Computed values

At the rev-vdW-DF2 level, hexagonal BN in P63/mmc, hexagonal (layered hexagonal structure, in shear on (10-10) along [-12-10], other stresses relaxed) (remark: not checked against measurements; in r2SCAN+rVV10 an instability sets in before the peak) shows an engineering shear strain at the peak stress of 38.5 %.
At the r2SCAN+rVV10//rev-vdW-DF2 level, the reaction Al(C2H5)3* → Al(C2H5)2* + C2H5* on Al/Rh-terminated RhAl(110) precovered with 15.8 Rh per nm² (1.01 nm² cell) (remark: the same calculation in rev-vdW-DF2 missed its lab check on clean surfaces' barriers) shows an energy of the transition state relative to the gas-phase reactant of -3.40 eV and an energy of the transition state less that on the clean surface, both relative to the gas of -1.56 eV.
According to RPBE//rev-vdW-DF2, Al(CH3)2 on Al-terminated RuAl(100) pre-covered with 2.5 EtCp nm⁻² (1.61 nm² cell) (remark: the same calculation in rev-vdW-DF2 missed its lab check on clean surfaces; the layer rearranges into a higher form than its reference, and a lower one may exist; an adsorbed state may be short-lived; the search may have missed a lower arrangement of the layer) has a formation energy (against Al(s), CH4(g) and H2(g)) of 2.84 eV.
At the PBEsol ΔSCF on HSE06 geometries level, an added C atom (bonded to 3 H at 1.08 to 1.09 Å and 1 Si at 1.86 Å; 0.7 Å into the amorphous SiO2 from the interface) at a Si dangling bond (backed by three Si, a model of the Pb1 centre) with added CH3 (charge 0; 0.5 Å into the amorphous SiO2 from the interface) in a stack of SiO2 on Si(001) (remark: atoms' shifts narrowly missed their lab check; one small model of the interface) shows a core-level C 1s binding energy (from the valence band maximum of Si, calibrated to one measured line) of 283.48 eV.
At the DFT-r2SCAN level, a Zn atom (bonded to 4 O; 2.77 Å from the defect) at an O vacancy with one H 3.9 Å away (charge -1; as H on metal; the missing O was bonded to 1 Ga and 3 Zn; the metals nearest to the vacant site are Ga at 1.6 Å, Zn at 1.6 Å, Ga at 2.0 Å, Ga at 3.2 Å and Ga at 3.3 Å) in amorphous multicomponent oxide with In, Ga and Zn cations in a mole ratio of 1:3:2 (remark: such values missed their lab check; a learned potential made the glass; it may ionize in a larger cell; metals trap two of the electrons, and in HSE06 such forms are almost never as stable as charge +1) shows a quadrupole coupling C_Q of ⁶⁷Zn of -21.7 MHz and a field-gradient asymmetry η of 0.23.
At the ωB97M-V/C-PCM//B3LYP-D4 level, the aqueous reaction Si(OH)3(SiH2CH3) + HF → SiH3(CH3) + SiF(OH)3 (undissociated molecules at 1 mol/L in pure water, no explicit solvent) (remark: checked against only a few measurements) shows a Gibbs energy of reaction at 25 °C of -169.3 kJ/mol.
According to rev-vdW-DF2//r2SCAN+rVV10, SiH2I2 adsorbed on chlorinated rutile TiO2(110), with 2.6 terminal Cl and 2.6 bridging Cl per nm² (coverage 0.87 per nm², intact) (remark: not checked against measurements; depends on the slab's thickness) has an adsorption energy (negative if bound) of -0.69 eV.
According to PBEsol ΔSCF on r2SCAN+rVV10 geometries, a surface Ta atom (bonded to 5 O, and to Br of the adsorbate; 1.9 Å below the adsorbate-free surface's top heavy atom) beside reacted HBr (split into Br (on Ta) and H (on O)) on non-crystalline Ta2O5 carrying 4.7 OH per nm² of surface (coverage 0.79 per nm²) (remark: its lab check passed, but had no case like this; one small patch, and a learned potential made the glass; the surface is metastable, as it has a lower form; its calibration, in a metal, may not carry over; other products may be lower; less sure for a transition metal in a compound) has a core-level Ta 4f7/2 binding energy (from the vacuum level of the adsorbate-free surface, calibrated to one measured line) of 30.47 eV.
According to DFT-HSE06, the oxygen-tin pair (O_N–Sn_Ga) in GaN (in its lowest form at each charge) (remark: the pair may not be bound; not checked against measurements) has a change in formation energy at a hydrostatic volume change of -1.5% (charge +2, Fermi level at the valence band top) of 154 meV, a change in formation energy at a hydrostatic volume change of +1.5% (charge +2, Fermi level at the valence band top) of -149 meV, a change in formation energy at -2% biaxial strain in the (001) plane (charge +2, Fermi level at the valence band top) of 459 meV, a change in formation energy at +2% biaxial strain in the (001) plane (charge +2, Fermi level at the valence band top) of -168 meV, a change in formation energy at -1% strain under uniaxial stress along [100] in the most favourable orientation (charge +2, Fermi level at the valence band top) of 149 meV and a change in formation energy at +1% strain under uniaxial stress along [100] in the most favourable orientation (charge +2, Fermi level at the valence band top) of -9 meV.
At the ωB97M-V/SMD//B3LYP-D4 with no outer waters level, the aqueous species Ru(HO2)2(H2O)4²⁺ (octahedral, triplet, ligand bound by 2 O, protonated at O ×2; ligand, in any protonation state: peroxide) (remark: a ligand is largely a radical, so the oxidation state is only formal) shows a HOMO energy of -10.371 eV, a LUMO energy (may be a diffuse state) of -2.278 eV, a continuum solvation energy of -1013.2 kJ/mol and a dipole moment (about the center of mass) of 16.43 D.
At the r2SCAN+rVV10 level, a shorted capacitor of polar (Pca21) Hf0.5Zr0.5O2 (001) between Ta-ended TaC(111) electrodes (8 cation planes thick, ordered alloy, rock-salt TaC strained to fit the film, abrupt single-domain model, polarization counted from cubic fluorite, polarized from bottom to top, with one O moved from the film's outermost layer into the electrode at the bottom interface, one per 79 Å², neutral cell, planes counted from the interface that the polarization points away from) (remark: not checked against measurements) shows a density of states at the Fermi level in cation plane 7 of 0.0091 per eV per cation and a density of states at the Fermi level in cation plane 8 of 0.21 per eV per cation.
At the r2SCAN+rVV10 level, the band of the symmetric C-H stretch of CH3 bonded to C (2 modes per cell) at the reacting site after the step Ru(dmbd)(CO)3 → Ru(dmbd)(CO)2* + CO (dmbd = 2,3-dimethylbutadiene) on β-Si3N4(0001) with surface densities of 6.0 nm⁻² for NH2 and 6.0 nm⁻² for NH (1.5 nm² cell) (remark: not checked against measurements; the product may have lower forms) shows an infrared intensity (per cell, field normal to the surface) of 13 km/mol.
At the ωB97M-V/SMD//B3LYP-D4 level, the third transition state (TS3) in the aqueous H2O2 oxidation of the Ge-Si bond of the GeHF2-SiH3 cluster model of SiGe (3 further explicit waters, etchant at 1 mol/L, multistep oxidation; at this point: Ge-O forms, O-O breaks and 2 H transfers) shows a Ge-Si Wiberg bond order (bond to the leaving group) of 0.22, an intrinsic atomic orbital charge on the central Ge of 0.78 e, an intrinsic atomic orbital charge on the leaving Si of 0.92 e and a Ge-O Wiberg bond order (forming bond) of 0.19.
According to DFT-r2SCAN, cubic ZnTe in F-43m, cubic (in tension along [111], other stresses relaxed) has a strain energy (at 1% tensile strain) of 0.8 meV/atom, a strain energy (at 2.5% tensile strain) of 4.7 meV/atom, a strain energy (at 5% tensile strain) of 18.0 meV/atom, a strain energy (at 7.5% tensile strain) of 39.0 meV/atom, a strain energy (at 10% tensile strain) of 66.4 meV/atom and a strain energy (at 12.5% tensile strain) of 98.2 meV/atom.
At the DFT-HSE06 level, an interstitial H atom near the interface of SiO2 with GaN(1-100) (2.9 Å into the amorphous SiO2 from interface 2, bonded to 1 O at charge +1, bonded to 2 Ga at charge -1) (remark: one site in one model; one charge is only metastable; its depth differs with its charge; this method missed its lab check) shows a transition level above valence band of amorphous SiO2 (+1/-1) of 4.84 eV and a transition level below conduction band of amorphous SiO2 (+1/-1) of 2.63 eV.
According to RPBE//rev-vdW-DF2, adsorbed Ru(CH2CHCHCH2)(CO)3 on Ru(0001) with preadsorbed O at 10.1 atoms/nm² (1.59 nm² cell) (remark: the same calculation in rev-vdW-DF2 missed its lab check on clean surfaces; a ligand is bound by another atom than usual) has an adsorption energy (negative if bound) of 1.38 eV and a change in adsorption energy from the clean surface (positive if weaker) of 2.99 eV.
According to r2SCAN+rVV10, polar orthorhombic (Pca21) ZrO2 with Sn on 6.25% of the cation sites (clamped to the polar phase's (111) plane at -2% biaxial strain, in its own lowest orientation, one quasi-random Zr30Sn2O64 cell) (remark: not checked against measurements) has a shortest edge of the pseudocubic cell of 5.026 Å, a middle edge of the pseudocubic cell of 5.040 Å and a longest edge of the pseudocubic cell of 5.227 Å.
At the r2SCAN ΔSCF level, an O atom (neighbours Ga at 1.76 Å (which has 4 O), Ga at 1.78 Å (4 O)) in Ga2O3 (amorphous) (defect-free, quenched sample 5) (remark: not checked against measurements; a learned potential made the glass) shows a core-level O 1s binding-energy shift (relative to its element's mean in the defect-free film) of -1.04 eV.
At the rev-vdW-DF2 with spin-orbit coupling level, an antiparallel bilayer of GaSe-type InS on ZrSe2 in AbC AccA stacking (sites lettered from the bottom, anions in capitals, strained to a common lattice) (remark: not checked against measurements) shows a calculated band gap of 0.41 eV.
According to ωB97X-D3(BJ), the TaBr3F2···HF precursor complex on the gas-phase protolysis pathway to TaBr2F3 + HBr (singlet) has an entropy at 298 K and 1 bar relative to the separated reactants of -120.8 J/(mol K) and a total Hirshfeld charge on the first reactant's atoms of -0.13 e.
At the LAK on r2SCAN geometries level, GaSb (F-43m) with Ge on 3.12% of the Sb sites (5.5×10²⁰ cm⁻³) (periodic array of neutral dopants, at the undoped r2SCAN+rVV10 lattice, no spin-orbit coupling) (remark: not checked against measurements) shows an energy of the conduction valley at L relative to the band edge (undoped host) of 0.126 eV, a change on doping in the energy of the conduction valley at L relative to the band edge of 0.014 eV, an energy of the conduction valley at 0.81 of the way from Γ to X relative to the band edge (undoped host) of 0.455 eV and a change on doping in the energy of the conduction valley at 0.81 of the way from Γ to X relative to the band edge of 0.023 eV.
At the ωB97M-V/SMD//B3LYP-D4 level, the aqueous cleavage of the Si-C bond of SiF3-C6H5 (a cluster model of a low-k film, as made or after a plasma) by acid hydrolysis with H3O⁺ (3 further explicit waters, etchant at 1 mol/L, an alternative to the lowest path found, associative path) (remark: this method missed its lab check; probably too high, as the hydronium must stay beside the bond) shows a Gibbs energy barrier at 25 °C (largest rise from the reactants or any minimum reached first) of 153.0 kJ/mol.
At the ωB97M-V/SMD//B3LYP-D4 level, the aqueous cleavage of the Si-O bond of Si(C2H5)(CH3)2-OSiH3 (a cluster model of a silylated oxide or low-k film) by water (3 further explicit waters, in pure water, direct path with no adduct) (remark: this method missed its lab check) shows a Gibbs energy of the reactant complex relative to the separated reactants (25 °C) of 20.9 kJ/mol, a Gibbs energy of the transition state relative to the separated reactants (Si-O forms and Si-O breaks, 25 °C) of 136.1 kJ/mol and a Gibbs energy of the product complex relative to the separated reactants (25 °C) of 29.7 kJ/mol.
At the HSE06 ΔSCF on r2SCAN geometries level, an In atom (neighbours O at 2.10, 2.12, 2.15, 2.29 and 2.58 Å; H at 1.99 Å; nearest metal In at 3.25 Å; 1.99 Å from the defect) at interstitial H (charge -1; as H on metal; nearest metals In at 2.0 Å, In at 2.1 Å, In at 2.8 Å, In at 3.0 Å and Zn at 3.0 Å) in amorphous In-Zn oxide (In:Zn = 2:1) (remark: not checked against measurements; a learned potential made the glass; usually not the lowest form at this charge; includes a lasting rearrangement of the glass; without the cell's charged background, about 0.2 eV higher per unit of positive charge) shows a core-level In 3d binding-energy shift (relative to its element's mean in the defect-free film) of -0.05 eV.
According to LAK on r2SCAN geometries, an O atom (bonded to 2 In and 1 Ga; 3.28 Å from the defect) at an O vacancy holding one H (charge +1; as H on metal; the missing O was bonded to 1 In and 2 Ga; nearest metals Ga at 1.9 Å, In at 2.2 Å, Ga at 2.4 Å, Ga at 2.9 Å and Ga at 3.5 Å) in amorphous In-Ga mixed oxide with a molar In-to-Ga ratio of 1:1 (remark: such values missed their lab check; a learned potential made the glass) has a quadrupole coupling C_Q of ¹⁷O of 4.06 MHz.
According to HSE06 ΔSCF on r2SCAN geometries, a Ga atom (with a share of the trapped electrons; neighbours O at 1.90, 1.93, 2.12 and 2.31 Å; nearest metal Ga at 2.70 Å; 1.53 Å from the defect) at an O vacancy (charge 0; the missing O was bonded to 1 In and 2 Ga; nearest metals Ga at 1.5 Å, Ga at 1.6 Å, In at 2.3 Å, Zn at 2.9 Å and Zn at 2.9 Å) in amorphous multicomponent oxide with In, Ga and Zn cations in a mole ratio of 1:2:1 (remark: not checked against measurements; a learned potential made the glass) has a core-level Ga 2p binding-energy shift (relative to its element's mean in the defect-free film) of -0.34 eV.
At the G0W0@ωB97X-D3(BJ)//ωB97X-D3(BJ) level, gaseous AsHBr2 (name: dibromoarsine) (remark: not checked against measurements) shows a binding energy of occupied level 8 (counted from the highest, with levels of like energy grouped) of 24.2 eV and a binding energy of occupied level 9 (counted from the highest, with levels of like energy grouped) of 25.2 eV.
According to r2SCAN ΔSCF on r2SCAN+rVV10 geometries, a Cl atom (bonded to Si of the surface) of reacted BCl3 (split into CH3BCl2 (with CH3 from the slab, with no bond to the surface) and Cl (on Si)) on amorphous SiO2 with 2.1 OSiMe3 and 2.1 OH per nm² (coverage 0.69 per nm²) (remark: its lab check passed, but had no case like this; one small patch, and a learned potential made the glass; the surface is metastable, as it has a lower form; other products may be lower) has a core-level Cl 2p3/2 binding energy (from the vacuum level of the adsorbate-free surface, calibrated to one measured line) of 204.58 eV.
According to DFT-HSE06, platinum substituting for germanium (Pt_Ge) in α-GeSe (remark: a further charge may be stable) has a highest stable charge of 0.00 e and a lowest stable charge of -2 e.
According to RPBE//rev-vdW-DF2, the reaction CH3CCH2* → CH3CCH* + H* on Si/Ti-terminated C54-TiSi2(131) (axes a < b < c) has an activation barrier from the adsorbed reactant of 0.24 eV.
According to r2SCAN+rVV10, the band of the rock of CH3 bonded to C (mixed with the skeletal bend at Al bonded to C and three O; the 4th highest in wavenumber of 4 such; one mode per cell) at the reacting site before the step O-AlMe(OiPr)* + H2O → O-Al(OH)(OiPr)* + CH4 (earlier: AlMe2(OiPr) monomer binds at O-H and loses Me as CH4) on amorphous InGaZnO4 with 6.9 OH per nm² (1.2 nm² cell) (remark: not checked against measurements; one small patch, and a learned potential made the glass) has an infrared intensity (per cell, field normal to the surface) of 2.5 km/mol.
According to RPBE//r2SCAN+rVV10, the reaction Mn(Me2amd)* + Cl* → Mn vacancy + MnCl(Me2amd)(g) (Me2amd = N,N'-dimethylacetamidinate) at a top Mn atom (originally bonded to 5 Cl) on MnCl2(10-14) (1.58 nm² cell) (remark: not checked against measurements) has a desorption energy of the etch product of 0.62 eV.